alpha-quartz SiO2 [P3221], Te on O's site, net spin 1 μB at charge +3 and 2 μB at charge +2; hybrid DFT (HSE06) (remark: it has rearranged away from the named sites; an unsure charge correction; such energies were too low in their lab check); vertical emission energy if radiative (electron capture at charge +3) 4.86 eV; vertical photoionization energy (hole release from charge +3) 2.96 eV